amorphous SiO2 surface with an OH density of 4.1 nm⁻², reaction [CH3O3S]* + Ru(tmm)(CO)3 → [CH3O3S]Ru(tmm)(CO)2* + CO (Ru(tmm)(CO)3 = tricarbonyl(trimethylenemethane)ruthenium) at a full inhibitor layer of methanesulfonic acid (bound by MeSO3H + OH* → CH3SO3* + H2O; 3.4 per nm²), less one molecule per cell,, 1.45 nm² slab cell, gas phase at 10 Pa by transition-state theory on r²SCAN+rVV10 (remark: not checked against measurements; an unconfirmed saddle; one patch of a glass that a learned potential made; the slab has a lower form; with estimated vibrations) → log10 of the prefactor of the reaction from the adsorbed state in s⁻¹ (250 °C) 11.9, log10 of the rate constant of the reaction from the adsorbed state in s⁻¹ (250 °C) -7.6
amorphous Si2N2O with 1.7 × 10¹⁴ NH2/cm², 3.4 × 10¹⁴ OH/cm² and 3.4 × 10¹⁴ NH/cm², etch step (*NH)2(*O)Si(OH) + HF(g) + NH3(g) → (*NH)2(*O)SiF + H2O(g) + NH3(g) (HF replacing OH, with NH3 as the proton's relay), at the Si atom initially bonded to two O (1.62, 1.66 Å) and two N (1.70, 1.73 Å), 1.62 Å bond cleaved, 1.18 nm² surface cell by r²SCAN+rVV10 (remark: one patch of a glass that a learned potential made; one site of one small amorphous model; the surface is metastable, as it has a lower form) → highest occupied level of the slab (before the step, relative to vacuum) -5.58 eV, lowest unoccupied level of the slab (before the step, relative to vacuum) -1.15 eV